Simulation summary

Formula & Symmetry & Method & Result \\
\hline
Cd1 Eu1 Mg1 Tl1 & No. 216 & DFT-r2SCAN & color coordinate L* 86; a* (CIELAB colour) 0.00; CIELAB b* 11; chroma (C*$_{ab}$) 11 \\
Ba6 I3 N1 Se2 & No. 12 & r2SCAN+rVV10 & d$_{NN}$(Ba–N) 2.82 Å; d$_{NN}$(Ba–Se) 3.21 Å; d$_{NN}$(Ba–I) 3.50 Å \\